Computed values

* CeTcMnSi2 in I-4m2: r2SCAN mean Bader charge (Ce) 1.49 e, mean Bader charge (Tc) -0.59 e, mean Bader charge (Mn) 0.37 e, mean Bader charge (Si) -0.63 e
* Na2AgSnBr5 in Cmc2_1, no. 36: r2SCAN+rVV10 mean Bader charge (Na) 0.89 e, mean Bader charge (Ag) 0.48 e, mean Bader charge (Sn) 1.16 e, mean Bader charge (Br) -0.69 e
* YSbO4 in I4_1/a, no. 88: r2SCAN mean Bader charge (Y) 2.32 e, mean Bader charge (Sb) 2.95 e, mean Bader charge (O) -1.32 e
* Sc2Au8Ga in Immm, no. 71: r2SCAN mean Bader charge (Sc) 1.73 e, mean Bader charge (Au) -0.53 e, mean Bader charge (Ga) 0.80 e